Simulation summary

* gaseous IBr, name: iodine monobromide: binary-encounter-Bethe (BEB) theory on G0W0 levels//ωB97X-D3(BJ) (remark: not checked against measurements) total electron ionization cross section at 10 eV 0.0210 Å², total electron ionization cross section at 12 eV 0.786 Å², total electron ionization cross section at 15 eV 2.58 Å², total electron ionization cross section at 20 eV 5.12 Å², total electron ionization cross section at 30 eV 8.01 Å², total electron ionization cross section at 50 eV 9.67 Å²